DFT results

| compound | symmetry | case | functional | remark | result | experimental value |
|---|---|---|---|---|---|---|
| NiFeS$_{4}$ | P2/m, #10 | (110) facet, film 8.1 angstroms in thickness | LDA | doubtful | surface energy per unit area 0.66 J m-2 | - |
| FeAl$_{2}$Co$_{3}$ | P$\bar{3}$m1, #164 | - | EAM (force field) | - | isotropic aggregate V$_{S}$ 3.018 km/s; elastic Debye temperature θ$_{D}$ 435.8 K | - |
| W$_{3}$Nb$_{2}$ | C2/m, #12 | - | SevenNet-0 (machine-learned potential) | - | volume per atom 16.9 A^3/atom | - |
| rock-salt HfN | Fm-3m | neutral C interstitial, 32-atom cell, Hf-rich | GGA-PBE | doubtful: it includes the strain energy of another functional's geometry | E$_{f}$ 4.33 eV | - |
| GaInSe$_{2}$ | - | 2D form | revTPSS | - | electron effective mass m* 0.18 m_e | - |
| SnSi$_{2}$Ge$_{3}$ | Imm2, #44 | (010) facet, H-passivated thin film, t = 18.0 Å | SevenNet-0 (machine-learned potential) | - | surface energy referenced to the bulk and molecular H$_{2}$ 0.063 J m-2 | - |
| Ni$_{2}$LaAs$_{2}$ | I4/mmm, #139 | - | GGA-PBEsol | - | E$_{f}$ -0.89 eV/atom | - |
| Ta$_{3}$CN$_{2}$ | Ama2, #40 | (010) facet, film 4.5 angstroms in thickness | GGA-PBEsol | - | electronic density of states near the Fermi level (within about 0.2 eV) 0.828 states/eV per atom | - |
| Ti$_{3}$ZrHf$_{4}$S$_{16}$ | P$\bar{3}$m1, #164 | - | B3LYP | - | calculated band gap 1.38 eV | - |
| GaTa$_{2}$C | - | thin film exposing the (10$\bar{1}$0) face, roughly 8 angstroms thick, using the ordered phase's crystallographic axes, outermost gallium atoms replaced by magnesium | GGA-PBEsol | - | average nearest-neighbor distance 2.304 Å; out-of-plane distance between the outermost atoms 7.677 Å; substituent–host NN distance in the slab 2.929 Å | - |
| indium monobismuthide | - | thin film exposing the (100) face, ca. 12 Å thick, outermost bismuth exchanged for arsenic | GGA-PBEsol | - | average nearest-neighbor distance 2.866 Å; out-of-plane distance between the outermost atoms 9.323 Å; substituent–host NN distance in the slab 2.714 Å | - |
| SnGa$_{4}$Ba | P3m1, #156 | - | SevenNet-0 (machine-learned potential) | - | B$_{0}$ 34 GPa | - |
| MnP-type nickel monosilicide | - | (100) facet, film 5.1 angstroms in thickness | GGA-PBE | - | calculated band gap 0.00 eV | bulk NiSi (Pnma): band gap = 0 eV (metallic, no gap) |
| Ni3Al4 | C2/m | (110) surface, 10.9 Å film | AM05 | - | vacuum work function 4.25 eV | - |
| 3C-carborundum | - | (110) facet, H-passivated thin film, t = 20.0 Å | LAK | - | calculated band gap 2.36 eV | bulk SiC (β, sphalerite, F-43m): band gap = 2.3 eV (298 K) |
| D019 Ti3Ga | P63/mmc | (0001) surface, 20.7 Å film | PET-OMAD-S (machine-learned potential) | - | surface energy per unit area 1.89 J m-2 | - |